Calculated properties

* Ni4Co (space group I4/mmm): LDA density of states within about 0.2 eV of the Fermi level 1.301 states/eV per atom, spin polarisation near the Fermi level -73.50 %, largest spin moment on one atom 1.621 μB, orbital moment of the most magnetic element 0.077 μB
* VTa2SiC4 (space group P3m1): r2SCAN density of states within about 0.2 eV of the Fermi level 0.514 states/eV per atom
* ZnSc2 (space group I4/mmm): LDA density of states within about 0.2 eV of the Fermi level 1.433 states/eV per atom, mean Fermi velocity 1.802 10⁵ m/s
* PdCoNiSi6 (space group Imm2): LDA density of states within about 0.2 eV of the Fermi level 0.177 states/eV per atom